| Compound | Space group | Case | Functional | Remark | ²⁷Al isotropic hyperfine coupling constant [MHz] | ²⁷Al dipolar hyperfine coupling b (A_∥ = a_iso + 2b) [MHz] |
|---|---|---|---|---|---|---|
| 2H-AlN | - | Ru_Al defect, charge +2, spin 1/2, about Cs symmetry, nucleus: Al with 4 N at 1.87 to 1.96 Å, 3.2 Å from the atom with the most spin | HSE06 | the isotropic part lacks core polarization | 4.82 | 2.46 |
| α-Al2O3 | R-3c | Be on Al's site, charge +2, spin 3/2, about C3 symmetry, nucleus: Al with 6 O at 1.85 to 1.97 Å, 3.41 Å from the atom with the most spin, mean of 3 alike | DD-PBE0 on HSE06 geometries | the isotropic part lacks core polarization | -1.47 | 0.20 |